the gas-phase protolysis Sn(CH3)3(OH) + H2O → Sn(CH3)2(OH)2 + CH4 | PBE0-D3(BJ)//ωB97X-D3(BJ) (remark: the same calculation in ωB97M-V missed its lab check on activation energies) | enthalpy of activation at 298 K (singlet pathway, from separated reactants) 116.4 kJ/mol
Ti(CH3)Cl3 + CH3OH → Ti(CH3O)Cl3 + CH4 (gas-phase protonolysis) | ωB97M-V//ωB97X-D3(BJ) (remark: this method missed its lab check on activation energies) | enthalpy of activation at 298 K (singlet pathway, from separated reactants) 39.8 kJ/mol
the gas-phase ligand exchange ReF6 + SiH2I2 → ReF5I + SiH2FI | PW6B95-D3(BJ)//ωB97X-D3(BJ) (remark: not checked against measurements; strong spin-orbit coupling is left out) | ΔH‡(298 K) relative to separated reactants on the doublet surface 83.4 kJ/mol
gas-phase protolysis Mo(N(CH3)2)4 + CH3CH(CH3)OH → Mo(CH3CH(CH3)O)(N(CH3)2)3 + HN(CH3)2 | r²SCAN-D4//ωB97X-D3(BJ) (remark: the same calculation in ωB97M-V missed its lab check on activation energies) | enthalpy of activation at 298 K (singlet pathway, from separated reactants) 4.0 kJ/mol
the gas-phase oxidative addition WCp2 + HBr → WHCp2Br | PW6B95-D3(BJ)//ωB97X-D3(BJ) (remark: the same calculation in ωB97M-V missed its lab check on activation energies; strong spin-orbit coupling is left out) | enthalpy of activation at 298 K (singlet pathway, from separated reactants) 4.2 kJ/mol
the gas-phase ligand exchange SiBr4 + SiH2Cl2 → SiHBr3 + SiHBrCl2 | PBE0-D3(BJ)//ωB97X-D3(BJ) (remark: not checked against measurements) | enthalpy of activation at 298 K (singlet pathway, from separated reactants) 158.3 kJ/mol
gas-phase oxidative-addition pathway from Pt(CH3)2(CO)2 + CH3CH2I to Pt(C2H5)(CH3)2I(CO)2 | r²SCAN-D4//ωB97X-D3(BJ) (remark: the same calculation in ωB97M-V missed its lab check on activation energies; backside and radical paths weren't searched) | enthalpy of activation at 298 K (singlet pathway, from separated reactants) 179.7 kJ/mol
formation of OsO3(OH)(SH) from OsO4 and H2S via gas-phase addition | CCSD(T)//ωB97X-D3(BJ) (remark: not checked against measurements; its basis overbinds saddles with such heavy atoms, so the barrier is probably too low) | enthalpy of activation at 298 K (singlet pathway, from separated reactants) 112.6 kJ/mol
bimolecular gas-phase abstraction step F + Hf(CH3O)4 → Hf(CH3O)3(HCHO) + HF | PW6B95-D3(BJ)//ωB97X-D3(BJ) (remark: the same calculation in ωB97M-V missed its lab check on activation energies; the saddle lies below the separated products) | ΔH‡(298 K) relative to separated reactants on the doublet surface -182.9 kJ/mol
gas-phase oxidative addition Rh(EtCp) + HF → RhH(EtCp)F | ωB97M-V//ωB97X-D3(BJ) (remark: this method missed its lab check on activation energies) | enthalpy of activation at 298 K (singlet pathway, from separated reactants) 18.5 kJ/mol
the gas-phase ligand exchange Cu(P(CH3)3)(acac) + Zn(C2H5)2 → Cu(P(CH3)3)(C2H5) + Zn(C2H5)(acac), acac: acetylacetonate | ωB97M-V//ωB97X-D3(BJ) (remark: not checked against measurements; the saddle lies below the separated products; a lower saddle may exist) | enthalpy of activation at 298 K (singlet pathway, from separated reactants) -28.0 kJ/mol
reaction IrCl3(g) + SiHCl3(g) → Ir(SiCl3)Cl2(g) + HCl(g) | PBE0-D3(BJ)//ωB97X-D3(BJ) (remark: not checked against measurements; strong spin-orbit coupling is left out) | H(TS) − H(separated reactants) at 298 K on the triplet (S = 1) surface -59.7 kJ/mol